First-principles data

r2SCAN+rVV10 gives the P42/nmc tetragonal modification of Hf0.5Zr0.5O2 (epitaxially strained to the (011) plane of the polar phase at 0% biaxial strain, in its own lowest-energy orientation, single Hf16Zr16O64 SQS) (remark: this method missed its lab check; functionals disagree widely) a mean static permittivity (at fixed strain) of 68.9, a static permittivity normal to the film (at fixed strain, with its fourfold axis in the film's plane) of 101.3, a lowest principal static permittivity (at fixed strain) of 17.4, a middle principal static permittivity (at fixed strain) of 88.0 and a highest principal static permittivity (at fixed strain) of 101.3.